DFT results

BiHgAs (R3m)
functional: r²SCAN+rVV10
states at Fermi level with spin-orbit coupling: 0.19 per eV per atom

SnAgHo (P6_3mc)
functional: r2SCAN meta-GGA
states at Fermi level with spin-orbit coupling: 0.12 per eV per atom

Nb2Ta (I4/mmm)
functional: r2SCAN meta-GGA
states at Fermi level with spin-orbit coupling: 1.32 per eV per atom
cohesive energy with spin-orbit coupling: 6.74 eV/atom

Mn2Rh3Ir3 (Pmmm)
functional: r2SCAN meta-GGA
states at Fermi level with spin-orbit coupling: 0.91 per eV per atom
cohesive energy with spin-orbit coupling: 5.41 eV/atom

Pt4Y3 (R-3)
functional: r2SCAN meta-GGA
states at Fermi level with spin-orbit coupling: 0.36 per eV per atom
cohesive energy with spin-orbit coupling: 5.93 eV/atom

Pu2AcN4 (Fd-3m)
functional: r2SCAN meta-GGA
states at Fermi level with spin-orbit coupling: 0.35 per eV per atom

La12Co5Ir (C2/m)
functional: r²SCAN+rVV10
states at Fermi level with spin-orbit coupling: 1.01 per eV per atom
cohesive energy with spin-orbit coupling: 4.53 eV/atom

Ru3CrTa4 (P4/mmm)
functional: r2SCAN meta-GGA
states at Fermi level with spin-orbit coupling: 0.73 per eV per atom
cohesive energy with spin-orbit coupling: 6.80 eV/atom

CaMg4Au (Pmma)
functional: r2SCAN meta-GGA
states at Fermi level with spin-orbit coupling: 0.40 per eV per atom

SnTl2Eu (Cmcm)
functional: r2SCAN meta-GGA
states at Fermi level with spin-orbit coupling: 0.56 per eV per atom

Pd6Sr2Sb (C2/m)
functional: r2SCAN meta-GGA
states at Fermi level with spin-orbit coupling: 0.50 per eV per atom

Ga4AuPt3Y2 (P-4m2)
functional: r2SCAN meta-GGA
states at Fermi level with spin-orbit coupling: 0.50 per eV per atom